First-principles data

- reaction Ru(cymene)(chd)* + O* → Ru(cyclo[CH2CHCHCHCHCH])(cymene)* + OH* on Ru(10-15) precovered with 5.9 O per nm², 1.69 nm² cell, chd: 1,3-cyclohexadiene, cymene: p-cymene: optB88-vdW//rev-vdW-DF2 (remark: the same calculation in rev-vdW-DF2 missed its lab check on clean surfaces' barriers; the barrier may be far too high, as the path may not begin at the reactant's lowest pose; the layer rearranges into a higher form than its reference, and a lower one may exist; the search may have missed a lower arrangement of the layer; the clean surface's cell may differ in width) ETS(covered) − ETS(clean), both relative to the gas phase 3.24 eV
- reaction AlH3(N(CH3)3)* → AlH3* + N(CH3)3* on Al-terminated RuAl(100) precovered with 2.5 Me-amd per nm², 1.61 nm² cell, Me-amd: N,N'-dimethylacetamidinate: rev-vdW-DF2 (remark: this method missed its lab check on clean surfaces' barriers; only an estimate, as no saddle converged; the clean surface's cell may differ in width) ETS(covered) − ETS(clean), both relative to the gas phase 0.19 eV
- reaction Mo((CH3)3CN)2Cl2* → Mo((CH3)3CN)Cl2* + (CH3)3CN* on Mo(110) precovered with 11.4 O per nm², 1.75 nm² cell: RPBE//rev-vdW-DF2 (remark: the layer has a lower arrangement that the search missed; the layer rearranges into a higher form than its reference, and a lower one may exist; the clean surface was searched harder than the layer) ETS(covered) − ETS(clean), both relative to the gas phase 4.50 eV
- reaction Rh(acac)(cod)* → Rh(acac)* + cod* on Rh(111) precovered with 10.2 H per nm², 1.57 nm² cell, acac: acetylacetonate, cod: 1,5-cyclooctadiene: r2SCAN+rVV10//rev-vdW-DF2 (remark: the same calculation in rev-vdW-DF2 missed its lab check on clean surfaces' barriers; the clean surface's value is doubtful; only an estimate, as no saddle converged; the slab's lower magnetic state isn't used) ETS(covered) − ETS(clean), both relative to the gas phase 0.96 eV
- reaction Ni(CH2CHCH2)(Cp)* → Ni(CH2CHCH2)* + (Cp)* on Ni-terminated δ-Ni2Si(100) (axes b < a < c) precovered with 7.6 H per nm², 1.05 nm² cell: rev-vdW-DF2 (remark: this method missed its lab check on clean surfaces' barriers; the layer rearranges into a higher form than its reference, and a lower one may exist; it binds differently on the clean surface) ETS(covered) − ETS(clean), both relative to the gas phase 1.17 eV
- the reaction Ni(iPr-dad)2* → Ni(iPr-dad)* + iPr-dad* on Ni/Si-terminated NiSi(111) precovered with 3.9 Cl per nm², 1.54 nm² cell, iPr-dad: 1,4-diisopropyl-1,4-diazabutadiene: optB88-vdW//rev-vdW-DF2 (remark: the same calculation in rev-vdW-DF2 missed its lab check on clean surfaces' barriers; the search may have missed a lower arrangement of the layer; the clean surface's value is doubtful; it binds differently on the clean surface) ETS(covered) − ETS(clean), both relative to the gas phase 1.63 eV
- H elimination from the amidinate complex Ir(Me-amd)(CO)2* to Ir(CH3NC(CH3)NCH2)(CO)2* + H* on the Al-covered (11.2 per nm²) (111) face of iridium, 1.61 nm² cell, Me-amd: N,N'-dimethylacetamidinate: r2SCAN+rVV10//rev-vdW-DF2 (remark: the same calculation in rev-vdW-DF2 missed its lab check on clean surfaces' barriers; the barrier may be far too high, as the path may not begin at the reactant's lowest pose; the search may have missed a lower arrangement of the layer; only an estimate, as no saddle converged; it binds differently on the clean surface) ETS(covered) − ETS(clean), both relative to the gas phase 0.46 eV
- bond scission in SiH3CH3* to give CH3* and SiH3* on Si-terminated Mo3Si(110) with a pre-existing F adlayer of 17.7 atoms per nm², 1.35 nm² cell: rev-vdW-DF2 (remark: this method missed its lab check on clean surfaces' barriers; the surface itself rearranges; the layer rearranges into a higher form than its reference, and a lower one may exist; only an estimate, as no saddle converged; it binds differently on the clean surface) ETS(covered) − ETS(clean), both relative to the gas phase 4.55 eV
- reaction Cu(P(CH3)3)(acac)* → Cu(P(CH3)3)* + acac* on Al-terminated θ-CuAl2(001) precovered with 10.9 Al per nm², 1.83 nm² cell, acac: acetylacetonate: r2SCAN+rVV10//rev-vdW-DF2 (remark: the same calculation in rev-vdW-DF2 missed its lab check on clean surfaces' barriers; the saddle has no imaginary mode on a rigid slab; an earlier saddle may be higher; it binds differently on the clean surface; the clean surface's cell may differ in width; the clean surface's value is doubtful) ETS(covered) − ETS(clean), both relative to the gas phase 0.40 eV